{"formula": "MoO(CH2CHCHCH2)* → Mo(CH2CHCHCH2)* + O* on Mo(110)", "xc": "optB88-vdW//rev-vdW-DF2", "remark": "the same calculation in rev-vdW-DF2 missed its lab check; close to its periodic image, so may depend on the cell's size; no saddle was found on the path", "activation energy along the proposed path, from the adsorbed reactant [eV]": 0.67}
{"formula": "O2* dissociation to 2 O* on acac/Ru(0001) at 2.5 acac/nm²", "case": "1.59 nm² cell, acac: acetylacetonate", "xc": "RPBE//rev-vdW-DF2", "remark": "an adsorbed state may be short-lived; the barrier may be far too high, as the top wasn't joined to the reactant; no saddle, as the path falls straight to the products; the top lies below the separated reactants or products", "activation energy along the proposed path, from the adsorbed reactant [eV]": -0.12}